Computed values

Calculations on one Ar atom in amorphous SiOCN with 11% H (modelled as Si40O40N18C10H14) (at one cell's bottleneck, in a ring of 9 Si, 2 C, 4 N and 3 O atoms, centred 1.92 Å from the nearest atom of the undisturbed glass, closest contact Ar to H 2.41 Å) with rev-vdW-DF2 on r²SCAN+rVV10 geometries (remark: not checked against measurements; the glass is a bond-switching model) yield a barrier to permeation (highest point of the easiest path through the glass, relative to the free gas) of 1.33 eV and a barrier to diffusion (highest point of the easiest path through the glass, relative to the lowest site) of 1.62 eV. Calculations on the reaction O-H* + Hf(OtBu)4 → O-Hf(OtBu)3* + tBuOH (Hf(OtBu)4 = tetrakis(tert-butoxo)hafnium) at a full inhibitor layer of (dimethylamino)trimethylsilane (bound by SiMe3(NMe2) + H* → SiC3H9* + C2H7N; 2.8 per nm²), less one molecule per cell, on amorphous SiO2 with 4.1 OH/nm² (1.45 nm² supercell, gas pressure 10 Pa) with transition-state theory on HSE06-D3(BJ)//r²SCAN+rVV10 (remark: not checked against measurements; one patch of a glass that a learned potential made; the slab has a lower form; with estimated vibrations) yield a log10 of the net rate per site in s⁻¹, ignoring competing reactions (150 °C) of -3.8, a log10 of the net rate per site in s⁻¹, ignoring competing reactions (250 °C) of -4.3 and a log10 of the net rate per site in s⁻¹, ignoring competing reactions (350 °C) of -4.6. Calculations on BF3 adsorbed on the W (110) facet with detailed balance with unit sticking on rev-vdW-DF2 (remark: this method missed its lab check on binding energies) yield a log10 of the desorption rate constant in s⁻¹ (200 °C) of 9.8, a log10 of the desorption rate constant in s⁻¹ (300 °C) of 10.9 and a log10 of the desorption rate constant in s⁻¹ (400 °C) of 11.6. Calculations on the reaction Ir(acac)3(g) + AlCl3(g) + 12 H2(g) → IrAl(s) + 15/2 C2H4(g) + 3 HCl(g) + 6 H2O(g) (acac: acetylacetonate) with optB88-vdW//rev-vdW-DF2 (remark: this method missed its lab check, putting depositions too far uphill) yield an electronic reaction energy of 2.07 eV, a reaction free energy with each gas at 1 bar (200 °C) of -0.08 eV, a reaction free energy with each gas at 1 bar (300 °C) of -0.79 eV and a reaction free energy with each gas at 1 bar (400 °C) of -1.44 eV. Calculations on the reaction [C4H7O]* + Ru(dmbd)(CO)3 → [C4H7O]Ru(dmbd)(CO)2* + CO (Ru(dmbd)(CO)3 = tricarbonyl(2,3-dimethylbutadiene)ruthenium) at a full inhibitor layer of butanal (bound by butanal → C4H7O* + ½ H2; 3.8 per nm²) on clean Ru(0001) surface (slab cell with a surface area of 1.57 nm²) with optB88-vdW//r²SCAN+rVV10 (remark: not checked against measurements; a spectator ligand has slipped on or left its metal) yield a reaction energy (from the separated reactants to the separated products) of 2.07 eV. Calculations on the reaction Hf(NMe2)4 → Hf(NMe2)3* + NMe2* (dissociative adsorption) on clean anatase TiO2(101) surface (lateral cell area of 1.16 nm²) with r²SCAN+rVV10 (remark: crowded by its periodic images) yield a Bader charge of the reacting Ti atom at the transition state of 2.31 e, a Bader charge of the reacting O atom at the transition state of -1.25 e, a Bader charge of the reacting Hf atom at the transition state of 2.52 e and a Bader charge of the reacting N atom at the transition state of -1.20 e. Calculations on Mo(cyclo[C(CHCH3)CHCHCHCHCH])(PhEt) adsorbed on Mo(321) (PhEt: ethylbenzene) with rev-vdW-DF2 (remark: close to its periodic image, so may depend on the cell's size) yield a shortest bond from adsorbate Mo to surface Mo of 2.52 Å, a shortest bond from adsorbate C to surface Mo of 2.21 Å, a longest C-C bond length within the adsorbate of 1.52 Å, a C-H bond length within the adsorbate of 1.14 Å, a longest Mo-C bond length within the adsorbate of 2.65 Å and a Mo-H bond length within the adsorbate of 2.09 Å. With HSE06 ΔSCF on r²SCAN+rVV10 geometries, we obtain for a B atom (bonded to 3 Cl, and to N of the surface) of intact adsorbed BCl3 on AlN(0001), with NH2 on three in four of the top Al atoms and NH3 on the rest (coverage 1.00 per nm²) (remark: its lab check passed, but had no case like this; the slab has an unscreened polarization field; the slab's own field lowers the top's lines by roughly 0.55 eV against the substrate's) a core-level B 1s binding energy (from the vacuum level of the adsorbate-free surface, calibrated to one measured line) of 196.45 eV. Calculations on a C atom (bonded to 3 H and C) of intact adsorbed Pt(MeCp)Me3 on CoSi2(111) (bare, Si-Co-Si termination) (adsorbed at an areal density of 0.91/nm²) with PBEsol ΔSCF on r²SCAN+rVV10 geometries (remark: its lab check passed, but had no case like this) yield a core-level C 1s binding energy (from the Fermi level, calibrated to one measured line) of 285.21 eV. With r²SCAN+rVV10, we obtain for Y-doped polar orthorhombic HfO2 (Pca2₁) with Y on 6.25% of cation sites and charge-compensating vacancies on 1.56% of O sites ((001) thin film under -3% epitaxial strain, equal biaxial, one Hf30Y2O63 SQS supercell, single-domain, Cartesian 1 along the longest lattice vector of the polar cell, 3 along +P with fluorite as the zero of polarization) (remark: not checked against measurements) an elastic constant C11 of 476 GPa, an elastic constant C22 of 403 GPa, an elastic constant C33 of 441 GPa, an elastic constant C23 of 161 GPa, an elastic constant C13 of 156 GPa and an elastic constant C12 of 222 GPa. With rev-vdW-DF2, we obtain for decomposition of adsorbed Rh(CH2CHCH2)3 to adsorbed Rh(CH2CHCH2)2 and adsorbed CH2CHCH2 on Rh(111) with 10.2 preadsorbed O atoms per nm² (lateral cell area: 1.57 nm²) (remark: this method missed its lab check on clean surfaces' barriers; the path may rise further; any barrier to entering the layer is left out; only an estimate, as no saddle converged) an energy of the transition state relative to the gas-phase reactant of -1.17 eV. With r²SCAN+rVV10, we obtain for monoclinic Hf0.5Zr0.5O2 of space group P21/c doped with La (3.12% of cation sites) and Ga (3.12% of cation sites), compensated by vacancies on 1.56% of O sites (zero pressure, one Hf15Zr15LaGaO63 SQS) (remark: not checked against measurements) a shortest edge of the pseudocubic cell of 5.119 Å, a middle edge of the pseudocubic cell of 5.196 Å and a longest edge of the pseudocubic cell of 5.299 Å. With DFT-r2SCAN, we obtain for a Zn atom (bonded to 5 O; to 4 O without the defect; 2.47 Å from the defect) at interstitial H (charge -1; as a hydroxyl; nearest metals Zn at 2.5 Å, Zn at 2.6 Å, In at 2.6 Å, In at 2.6 Å and In at 2.8 Å) in a-InZnO (In:Zn = 2:1) (remark: not checked against measurements; a learned potential made the glass; it may ionize in a larger cell; metals trap two of the electrons, and in HSE06 such forms are almost never as stable as charge +1; includes a lasting rearrangement of the glass; without the cell's charged background, about 0.2 eV higher per unit of positive charge; with the core hole its sign may differ) an initial-state Zn 1s binding-energy shift (relative to its element's mean in the defect-free film) of -0.39 eV and an initial-state Zn 1s binding-energy shift (relative to the same atom without the defect) of -0.41 eV. With DFT-PBEsol, we obtain for the coincidence interface of Ir(111) with Al-terminated α-Al2O3(0001) (3:1 supercell match, relative rotation 30°, with the strain (-1.1% and -1.1%) applied to Al2O3) (remark: the same calculation in r2SCAN missed its lab check; an idealized interface) a work of adhesion of 1.25 J/m². With r²SCAN-D4//PBE0-D3(BJ), we obtain for the gas-phase reaction Co2(CO)8 → Co2(CO)7 + CO (remark: not checked against measurements; a ground state's spin is unsure) a reaction enthalpy at 298 K of 123.0 kJ/mol. Calculations on N_O in amorphous In-Ga-Zn-O (In:Ga:Zn = 1:1:2) (where the host O had one 1.83 Å bond to Ga and three bonds to Zn of 1.95, 1.97 and 2.05 Å) with DD-PBE0 (remark: a learned potential made the glass; not checked against measurements, and a related check on crystals missed; a single hole may be bound too weakly; one site in one model) yield an effective correlation energy U of 0.30 eV. Calculations on RuO4 on bare C-type (bixbyite) Y2O3(111) (adsorbed without dissociation, 0.52/nm²) with r²SCAN+rVV10 (remark: the gap nearly closes, so it's sensitive to the cell and method) yield a net Bader charge on the adsorbate of -0.76 e, a vacuum level shift on adsorption of 0.43 eV and a magnitude of the adsorbate's Hirshfeld spin moment of 0.74 μB. With DD-RSH-CAM, we obtain for Pt_Ga in hexagonal GaN (remark: spin-orbit coupling matters here, and is left out; less sure for a partly filled d or f shell) a transition level above valence band (+2/+1) of 0.75 eV, a transition level below conduction band (+2/+1) of 2.88 eV, a transition level above valence band (+1/0) of 1.18 eV, a transition level below conduction band (+1/0) of 2.46 eV, a transition level above valence band (0/-1) of 2.78 eV and a transition level below conduction band (0/-1) of 0.86 eV. With harmonic transition-state theory on optB88-vdW//rev-vdW-DF2, we obtain for SiHBr* → SiH* + Br* on the Si-terminated tetragonal MoSi2(112) surface (remark: the same calculation in rev-vdW-DF2 missed its lab check on barriers) a log10 of the forward rate constant in s⁻¹ (200 °C) of 10.7, a log10 of the forward rate constant in s⁻¹ (300 °C) of 11.0 and a log10 of the forward rate constant in s⁻¹ (400 °C) of 11.2. With r²SCAN-D4//ωB97X-D3(BJ), we obtain for dissociative electron ionisation of an isolated GaCl2(NC4H8) molecule into GaCl(NC4H8)⁺, atomic chlorine and 2 outgoing electrons (ligand: pyrrolidino) (remark: not checked against measurements) a thermochemical threshold energy at 0 K of 11.41 eV. Calculations on the (Al_Si + O_i) complex in beta-Si3N4 (lowest formation energy configuration for each q) with DFT-r2SCAN (remark: the supercell may bias an open shell's anisotropy; not checked against measurements) yield a lowest principal value of the elastic dipole (positive if it expands the crystal) (charge 0) of 9.3 eV, a middle principal value of the elastic dipole (positive if it expands the crystal) (charge 0) of 10.2 eV and a highest principal value of the elastic dipole (positive if it expands the crystal) (charge 0) of 13.9 eV. Calculations on trimethylaluminium on clean Au(111) (adsorbed without dissociation, 0.86/nm²) with r²SCAN+rVV10 (remark: this method missed its lab check; the real surface's reconstruction is left out; counts from the monomer, though the vapour can be largely dimers) yield an adsorption energy (negative if bound) of -1.02 eV. Calculations on SiMe3(OMe) adsorbed on bare Si(100), with buckled dimers (p(2×2)) (adsorbed without dissociation, 0.85/nm²) with rev-vdW-DF2//r²SCAN+rVV10 (remark: the same calculation in r2SCAN+rVV10 missed its lab check; at best metastable, as a reacted form is lower in r2SCAN+rVV10) yield an adsorption energy (negative if bound) of -1.23 eV. Calculations on the gas-phase dissociative ionization e⁻ + InEt2Cl → InEt2 + Cl⁺ + 2 e⁻ with CCSD(T)//ωB97X-D3(BJ) (remark: not checked against measurements) yield a thermochemical threshold energy at 0 K of 17.25 eV.